First-principles data

When CdZnHg₄Te₆ [C2, no. 5] is calculated with PBEsol, the mean distance from Zn to its 4 nearest neighbours is 2.674 Å and the mean distance from Cd to its 4 nearest neighbours is 2.851 Å.

When B on the C site in ZrHf₂CN₂ [P3m1, no. 156] (1 in 4) is calculated with PBEsol, the lattice constant a is 3.235 Å, the lattice constant c is 7.900 Å, the mean distance from the doped site to its 6 nearest neighbours is 2.297 Å and the change in volume per atom is 0.988 %.